Calculated properties

GGA-PBEsol gives orthorhombic Ba6Au2Al [Fmmm, orthorhombic] a theoretical E_g of 0.00 eV.